{"compound": "BiAsSeTe2", "space_group": "P2/m", "method": "r2SCAN+D3(BJ)", "formation enthalpy [eV/atom]": -0.2}
{"compound": "CuAlSeTe", "space_group": "I2_12_12_1", "method": "PBEsol", "formation enthalpy [eV/atom]": -0.4}
{"compound": "cesium barium manganese bromide Cs2BaMnBr6", "space_group": "P-3m1", "method": "MACE-MPA-0 (machine-learned potential)", "formation enthalpy [eV/atom]": -1.8}
{"compound": "Sc2MgSe4 spinel", "method": "PBEsol", "formation enthalpy [eV/atom]": -1.6}
{"compound": "Hf2Pb", "space_group": "Cmcm", "method": "MACE-MPA-0 (machine-learned potential)", "formation enthalpy [eV/atom]": 0.0}
{"compound": "zirconium aluminum oxide Zr6AlO", "space_group": "R-3", "method": "HSE06", "formation enthalpy [eV/atom]": -0.8}
{"compound": "cubic spinel cadmium indium oxide", "method": "r2SCAN", "formation enthalpy [eV/atom]": -1.7}
{"compound": "Cs2Ag2ZrS3Se", "space_group": "P1", "method": "PBEsol", "formation enthalpy [eV/atom]": -1.1}
{"compound": "NiAu2Zn intermetallic", "space_group": "Pmmm", "method": "HSE06", "formation enthalpy [eV/atom]": -0.1}
{"compound": "Ca2OS", "space_group": "R-3m", "method": "PBEsol+D3(BJ)", "remark": "doubtful: it includes the strain energy of another functional's geometry", "formation enthalpy [eV/atom]": -2.6}
{"compound": "Re3S3SeTe2", "space_group": "Cm", "method": "PBEsol", "remark": "doubtful: it includes the strain energy of another functional's geometry", "formation enthalpy [eV/atom]": -0.2}
{"compound": "Ra4SbP3H4", "space_group": "R3m", "method": "rMS-RPBEl", "formation enthalpy [eV/atom]": -0.6}
{"compound": "W2RuPt intermetallic", "space_group": "P4/mmm", "method": "LDA", "formation enthalpy [eV/atom]": -0.2}
{"compound": "beryllium mercury zinc selenide BeHg2Zn2Se5", "space_group": "I-4m2", "method": "HSE06", "formation enthalpy [eV/atom]": -0.6}
{"compound": "In2S2Te", "space_group": "R3m", "method": "r2SCAN+rVV10", "formation enthalpy [eV/atom]": -0.6}
{"compound": "barium niobium fluoride BaNb2F6", "space_group": "P-31m", "method": "MS2", "remark": "doubtful: it includes the strain energy of another functional's geometry", "formation enthalpy [eV/atom]": -2.7}
{"compound": "zirconium hafnium carbide Zr2HfC3", "space_group": "Immm", "method": "PBEsol", "formation enthalpy [eV/atom]": -1.0}
{"compound": "SrAl2As2", "space_group": "P63/mmc", "method": "PET-OMAD-S (machine-learned potential)", "formation enthalpy [eV/atom]": -0.7}
{"compound": "Co4GaSn3 intermetallic", "space_group": "Pmmm", "method": "LDA", "remark": "doubtful: it includes the strain energy of another functional's geometry", "formation enthalpy [eV/atom]": 0.2}
{"compound": "rubidium yttrium thallium sulfide RbY2TlS4", "space_group": "P-6m2", "method": "r2SCAN", "formation enthalpy [eV/atom]": -2.0}
{"compound": "titanium tungsten carbide Ti2WC2", "space_group": "R3m", "method": "PBEsol", "formation enthalpy [eV/atom]": -0.7}
{"compound": "lead rhodium chloride PbRhCl6", "space_group": "R-3m", "method": "SevenNet-l3i5 (machine-learned potential)", "remark": "doubtful: it relaxed to a cell whose proportions differ from the given one's by over 8%", "formation enthalpy [eV/atom]": -0.7}
{"compound": "PtB", "space_group": "P63/mmc", "method": "r2SCAN+SOC", "formation enthalpy [eV/atom]": 0.1}
{"compound": "In5AlP4Bi2", "space_group": "P3m1", "method": "PET-OMat-S (machine-learned potential)", "formation enthalpy [eV/atom]": -0.1}
{"compound": "r-boron monosulfide", "method": "rev-vdW-DF2", "formation enthalpy [eV/atom]": -0.5}
{"compound": "SnZrI4Cl2", "space_group": "P-1", "method": "HSE06", "formation enthalpy [eV/atom]": -1.1}
{"compound": "La4NiIn3 intermetallic", "space_group": "Pmm2", "method": "PET-OMat-S (machine-learned potential)", "formation enthalpy [eV/atom]": -0.4}
{"compound": "scandium rhodium sulfide ScRhS", "space_group": "F-43m", "method": "PBEsol", "formation enthalpy [eV/atom]": -1.1}
{"compound": "AlGaSi2O6", "space_group": "P31m", "method": "r2SCAN", "formation enthalpy [eV/atom]": -2.6}
{"compound": "Ca2Pd2Mg intermetallic", "space_group": "Immm", "method": "HSE06", "formation enthalpy [eV/atom]": -0.7}
{"compound": "Zn3LaAl8", "space_group": "P3m1", "method": "LDA", "remark": "doubtful: it includes the strain energy of another functional's geometry", "formation enthalpy [eV/atom]": 0.0}
{"compound": "bismuth titanium oxide BiTiO3", "space_group": "R-3c", "method": "SCAN+rVV10", "formation enthalpy [eV/atom]": -2.2}